Calculated properties

Within DFT (PBEsol), a (010)-oriented film of Al2Cu (about 8 Å thick ({110} on the underlying cubic axes), with Ru for the outermost Cu) is found to have a mean NN distance of 2.463 Å, a thickness excluding van der Waals radii of 7.356 Å and a nearest-neighbour distance from a substitution site to the rest of the slab of 2.462 Å.